First-principles data

crystal; space group; system; functional; E_vac − E_VBM [eV]
CCaO₅Te; Pbca; (111) surface plane, O-terminated, with 3 O beneath, from the bulk band edges; HSE06 hybrid DFT; 7.29
Al₂Cu₂STe₃; C2; (111̄) surface plane, CuAlTeS-terminated, with Cu beneath, from the bulk band edges; HSE06 hybrid DFT; 5.62
O₆PdSrTe; P312; (112̄0) surface plane, terminated by 2 O, with O beneath, from the bulk band edges; r2SCAN meta-GGA; 7.35
La2Zn2O5; Pnma; (010) surface, ending in half a plane of O over La, from the bulk band edges; HSE06 hybrid DFT; 5.22
GeO₅Sc₂; C2/c; (001) surface plane, terminated by a half-occupied layer of Sc, with O, O, 2 O, Sc, GeO, GeO, Sc, 2 O, O, O and 2 Sc beneath, from the bulk band edges; r2SCAN meta-GGA; 6.07
SSe₂Sr₃; Immm; (103) surface plane, SSe2Sr3-terminated, with SSe2Sr3 beneath, from the bulk band edges; HSE06 hybrid DFT; 5.06
LuNaS₂; R3̄m; (101̄1) surface plane, terminated by a half-occupied layer of Na, with S beneath, from the bulk band edges; HSE06 hybrid DFT; 5.67
BeCd₂O₃; Cmc2₁; (110) surface plane, CdBeO-terminated, with O beneath, from the bulk band edges; HSE06 hybrid DFT; 6.44
LiAlCl4; P21/c; (010) surface, ending in 2 Cl (out of AlCl3) over AlCl (out of AlCl3) and Cl, from the bulk band edges; r2SCAN meta-GGA; 8.48
NbV3O10; P-4m2; (102) surface, ending in 2 O (out of NbO3) over V (out of VO), O, VO (out of VO3) and 2 O, from the bulk band edges; HSE06 hybrid DFT; 8.09
O₄Rh₂Sr; Pmmn; (010) surface plane, terminated by a half-occupied layer of Sr, with 2 O beneath, from the bulk band edges; HSE06 hybrid DFT; 2.39
β-O₂Se; Pmc2₁; (110) surface plane, O-terminated, with SeO beneath, from the bulk band edges; r2SCAN+rVV10; 7.82
LaO₆Y₃; C2; (001) surface plane, LaO₂-terminated, with YO beneath, from the bulk band edges; HSE06 hybrid DFT; 5.57
stillwellite-type BO₅PPb; -; (101̄0) surface plane, O-terminated, with O and PbP beneath, from the bulk band edges; HSE06 hybrid DFT; 9.07
N₈Si₅Sr₂; Pmn2₁; (010) surface plane, Si-terminated, with 2 N beneath, from the bulk band edges; HSE06 hybrid DFT; 4.82
monticellite (CaMgO₄Si); -; (100) surface plane, Ca-terminated, with 2 O beneath, from the bulk band edges; r2SCAN meta-GGA; 4.18